{"compound": "La4RhLi3", "space_group": "Pmm2", "method": "PET-MAD-S 1.6 (machine-learned potential)", "remark": "doubtful: it relaxed to a cell whose proportions differ from the given one's by over 8%; without LO-TO splitting", "highest optical phonon frequency at Γ [cm^-1]": 362}
{"compound": "RuNi5Cu2", "space_group": "P-6m2", "method": "DFT (r2SCAN)", "N(E) within ~0.2 eV of E_F [states/eV per atom]": 1.218, "spin polarization near the Fermi level [%]": -64.60, "maximum local spin moment [Bohr magnetons]": 0.776}
{"compound": "Al4B2P5Sb", "space_group": "P3m1, No. 156", "method": "DFT (r2SCAN)", "computed band gap [eV]": 0.00}
{"compound": "Fr3CuAg2As2", "space_group": "C2/m, No. 12", "method": "DSH", "computed band gap [eV]": 2.09}
{"compound": "ScMnSi", "space_group": "P4/nmm", "method": "DFT (LDA)", "elastic constant C44 [GPa]": 70.21, "maximum local spin moment [Bohr magnetons]": 1.649, "magneto-crystalline anisotropy energy per atom (positive values indicate an easy axis) [meV per atom]": 0.081, "magnetocrystalline anisotropy energy per unit volume (positive values favor an easy axis) [MJ/m³]": 0.866, "μ_orb of the most magnetic element [Bohr magnetons]": 0.026}
{"compound": "Ca4HgSe5", "space_group": "R-3m, No. 166", "method": "hybrid DFT (HSE06)", "computed smallest direct gap [eV]": 2.387}
{"compound": "FePt6Pd", "space_group": "P4/mmm, No. 123", "method": "DFT-PBEsol", "V/N [A^3/atom]": 14.6}
{"compound": "AgCuHgSnTe4", "space_group": "I-4", "method": "hybrid DFT (HSE06)", "computed band gap [eV]": 0.27}
{"compound": "LaYScGaC", "space_group": "Pmmm, No. 47", "system": "biaxially strained by -1.6% in the (001) plane", "method": "PET-OMat-S (machine-learned potential)", "V/N [A^3/atom]": 22.4}
{"compound": "Ca3AsClBr2", "space_group": "P4/mmm, No. 123", "method": "DFT (LDA)", "computed band gap [eV]": 1.52}
{"compound": "Ag2ZnAlTe4", "space_group": "Fmm2, No. 42", "method": "PET-OMat-S (machine-learned potential)", "V/N [A^3/atom]": 30.9}
{"compound": "MgMnRh2", "space_group": "Fm-3m, No. 225", "system": "same cell size and shape as MgTaRh2", "method": "LDA (VWN)", "N(E) within ~0.2 eV of E_F [states/eV per atom]": 1.122, "Fermi velocity averaged over the Fermi surface [10⁵ m/s]": 2.399, "spin polarization near the Fermi level [%]": 57.35, "maximum local spin moment [Bohr magnetons]": 3.484}